Calculated properties

cubic perovskite BaOsO<sub>3</sub>; DFT-r2SCAN; permittivity at 633 nm (ε1): 0.44; permittivity at 633 nm (ε2): 0.81
Cs3GaTe4 in Imm2; r²SCAN+rVV10; permittivity at 633 nm (ε1): 3.4; permittivity at 633 nm (ε2): 0.84
VCr<sub>2</sub>Mn in #139; DFT-r2SCAN; permittivity at 633 nm (ε1): 16; permittivity at 633 nm (ε2): 29
La2Ni3ZnAs4 in P-4m2; DFT-r2SCAN; permittivity at 633 nm (ε1): 5.3; permittivity at 633 nm (ε2): 18
Ca<sub>5</sub>Ag<sub>4</sub>Sn in #123; DFT-r2SCAN; permittivity at 633 nm (ε1): -8.1; permittivity at 633 nm (ε2): 6.7
CrMn<sub>2</sub>Rh in #123; DFT-r2SCAN; permittivity at 633 nm (ε1): 3.0; permittivity at 633 nm (ε2): 17
SrNiGa3 in Cmcm; DFT-r2SCAN; permittivity at 633 nm (ε1): -6.6; permittivity at 633 nm (ε2): 17
CsCl-type CaPd in #221; DFT-r2SCAN; permittivity at 633 nm (ε1): -11; permittivity at 633 nm (ε2): 7.4
YPt2Zn9 in I41/amd; DFT-r2SCAN; permittivity at 633 nm (ε1): -8.3; permittivity at 633 nm (ε2): 24
Nd<sub>6</sub>Pd<sub>13</sub>Zn<sub>4</sub> in #229; DFT-r2SCAN; permittivity at 633 nm (ε1): -3.8; permittivity at 633 nm (ε2): 17
LaIrPdSi<sub>2</sub> in #119; DFT-r2SCAN; permittivity at 633 nm (ε1): 0.16; permittivity at 633 nm (ε2): 15
Hf<sub>4</sub>GaGe<sub>7</sub> in #119; DFT-r2SCAN; permittivity at 633 nm (ε1): 7.2; permittivity at 633 nm (ε2): 29
HfNb<sub>3</sub>Al<sub>2</sub>C<sub>2</sub> in #156; DFT-r2SCAN; permittivity at 633 nm (ε1): 4.5; permittivity at 633 nm (ε2): 17
Ba<sub>2</sub>Pd<sub>6</sub>SiB in #166; DFT-r2SCAN; permittivity at 633 nm (ε1): 3.9; permittivity at 633 nm (ε2): 18
Ca<sub>5</sub>CuAu<sub>2</sub> in #55; DFT-r2SCAN; permittivity at 633 nm (ε1): -12; permittivity at 633 nm (ε2): 10
LaRuGa<sub>3</sub> in #221; DFT-r2SCAN; permittivity at 633 nm (ε1): 4.1; permittivity at 633 nm (ε2): 22
P<sub>2</sub>H<sub>4</sub>I<sub>3</sub> in #15; r²SCAN+rVV10; permittivity at 633 nm (ε1): -1.2; permittivity at 633 nm (ε2): 0.59
Ca<sub>6</sub>Ag<sub>16</sub>N in #229; DFT-r2SCAN; permittivity at 633 nm (ε1): -14; permittivity at 633 nm (ε2): 9.1
BaCaHgBi2 intermetallic in Cmc21; r²SCAN+rVV10; permittivity at 633 nm (ε1): 17; permittivity at 633 nm (ε2): 22
ordered Rb<sub>0.5</sub>Na<sub>0.5</sub>N<sub>2</sub> in #141; DFT-r2SCAN; permittivity at 633 nm (ε1): -0.68; permittivity at 633 nm (ε2): 0.11
Ca3Cu4Si4 in Immm; DFT-r2SCAN; permittivity at 633 nm (ε1): 4.5; permittivity at 633 nm (ε2): 9.3
Y<sub>5</sub>Te in #123; DFT-r2SCAN; permittivity at 633 nm (ε1): 0.66; permittivity at 633 nm (ε2): 14
Cu4SiP10 in R3m; DFT-r2SCAN; permittivity at 633 nm (ε1): 17; permittivity at 633 nm (ε2): 9.2
Ti<sub>4</sub>TaC<sub>4</sub> in #87; DFT-r2SCAN; permittivity at 633 nm (ε1): 2.6; permittivity at 633 nm (ε2): 23